formula; case; method; remark; initial-state In 1s core-level binding energy shift relative to the In average in the defect-free film [eV]
InGaZnO4 (amorphous, low density, 4.75 g/cm³); "In atom (neighbours O at 2.04, 2.06, 2.13, 2.21 and 2.23 Å; nearest metal Ga at 3.13 Å), undefected host, quenched structure no. 6"; DFT (r2SCAN); "not checked against measurements; a learned potential made the glass"; -0.44